Simulation summary

compound; space group; method; remark; magnetic moment [μB/atom]
Rb2KMoF6; Fm-3m; DFT (PBE); -; 0.00
Ca2MnTaO6; P21/c; DFT (PBE); -; 0.00
HfMoO4(SeO3); P3; r²SCAN+D4; -; 0.00
Y4AsP2; R-3m; r²SCAN+rVV10; -; 0.00
rhombohedral Ba₂YBiO₆; R3̄, No. 148; DFT (PBE); -; 0.00
orthorhombic Ag₂VO₄; Imma, No. 74; DFT (r2SCAN); -; 0.00
Y2MnCrO6; P21/c; DFT (r2SCAN); the magnetic order is undecided; 0.00
tetragonal LuAcCl₆; P4₂/m, No. 84; r²SCAN+rVV10; -; 0.00
tetragonal Cs₃YBr₆; P4₂/m, No. 84; r²SCAN+rVV10; -; 0.00
trigonal AgYSe₂; P3̄m1, No. 164; r²SCAN+rVV10; -; 0.00
monoclinic TlBSe₃; Cc, No. 9; DFT (r2SCAN); -; 0.00
hexagonal PbTaS₂; P6₃/mmc, No. 194; r²SCAN+rVV10; -; 0.00
cubic K₂Pb₂S₃; I2₁3, No. 199; DFT (r2SCAN); -; 0.00
Cu2MgSiS4; Pmn21; r²SCANh; -; 0.00
monoclinic Ba₃Ni₂O₄(PO₄)₂; C2/m, No. 12; r²SCAN+U; -; 0.00
MnCoAl2; I4/mmm; DFT (r2SCAN); the magnetic order is undecided; 0.00
cubic Cs₂CoF₆ (cesium hexafluorocobaltate(IV)); Fm3̄m, No. 225; DFT (r2SCAN); -; 0.11
trigonal Tl₅InS₃; P3, No. 143; r²SCAN+rVV10; -; 0.00
monoclinic SiBPO₆; C2, No. 5; DFT (r2SCAN); -; 0.00
orthorhombic Tl₃Mg₂F₇; Cmmm, No. 65; DFT (r2SCAN); -; 0.00
orthorhombic W₂MnB₂; Immm, No. 71; DFT (r2SCAN); -; 0.41
rhombohedral RbOsCl₆; R3̄, No. 148; r²SCAN+rVV10; -; 0.00
monoclinic KLaSiSe₄; P2₁, No. 4; r²SCAN+rVV10; -; 0.00
rhombohedral Mn₃Cr₂I₁₂; R3̄, No. 148; r²SCAN+U+rVV10; -; 1.24
tetragonal Sc₂CoSb₄; P4̄m2, No. 115; DFT (PBE); -; 0.04
C7H8S2; P1; r²SCAN+D4; -; 0.00
trigonal Ba₂SrV₂O₈; P3̄, No. 147; DFT (PBE); -; 0.00
orthorhombic KLaSn; Pnma, No. 62; DFT (r2SCAN); -; 0.00
tetragonal KMgAs; P4/nmm, No. 129; DFT (r2SCAN); -; 0.00
Li2Ni3H4; I4/mmm; DFT (r2SCAN); -; 0.00
UAu2Cd2; I4/mmm; DFT (PBE); -; 0.00
orthorhombic Co₂CrCl₆; Pnnm, No. 58; r²SCAN+U+rVV10; -; 0.00